Calculated properties

Compound  Symmetry  System  Functional  Result
Hf2BO  R-3m, no. 166  -  r2SCAN  average volume per atom 13 Å^3/atom
Zn6As3Br2Cl  I212121, no. 24  -  r2SCAN  D_calc 4.61 g/cm^3; energy relative to competing phases 23 meV per atom; energy of cohesion 2.33 eV/atom
MoGa6Al7Sb6As7O  P1, no. 1  -  HSE06  computed smallest direct gap 0.68 eV
RbScTe2  R-3m, no. 166  -  r²SCANh  average volume per atom 34 Å^3/atom
K2Ti5O10  Cmcm  -  SCAN  ΔHf -3.1 eV/atom
Ta3Pt2  I4/mmm, no. 139  -  r2SCAN  net spin moment 0.0 Bohr magnetons per atom
Mg3In36CrN40  Pm  no spin  r2SCAN  ΔHf -0.1 eV/atom
AgBi  Pmma, no. 51  -  optB86b-vdW  average volume per atom 25 Å^3/atom